Computed values

SrCaRu2O6 [I-42m]; PBEsol; electronic density of states near the Fermi level (within about 0.2 eV) 0.541 states/eV per atom; spin polarization near E_F -31.05 %; largest local magnetic moment (spin contribution) 1.249 μB